hcp Co, W_Co
functional: DFT (PBEsol)
local magnetic moment on the solute atom: -0.5 Bohr magnetons
ΔM_tot (defective minus pristine cell): -6.0 Bohr magnetons

fcc Cu, Co_Cu–V_Cu, most stable configuration on the diffusion path
functional: RPBE
local magnetic moment on the solute atom: 1.5 Bohr magnetons
ΔM_tot (defective minus pristine cell): 1.5 Bohr magnetons